First-principles data

formula & symmetry & case & functional & remark & result \\
\hline
Pb$_4$CdTe$_5$ & - & (100)-oriented film, ~8 Å thick ({322} of the parent cubic lattice), outermost Te replaced by Se & HISS & - & electron affinity χ 4.04 eV \\
MgHfNi$_2$Bi$_2$ & I$\bar{4}$2d, No. 122 & - & PBEsol & without LO-TO splitting & top zone-centre optical mode 236 cm-1 \\
(010) Mo$_3$GeSi$_5$ surface & Imm2, No. 44 & d$_{slab}$ = 19.3 Å & r2SCAN & - & N(E) within ~0.2 eV of E$_F$ 0.309 states/eV per atom \\
Sc$_6$In$_2$O & Fm$\bar{3}$m, No. 225 & - & HSE06 & doubtful: it includes the strain energy of another functional's geometry & E$_f$ -0.98 eV atom⁻¹ \\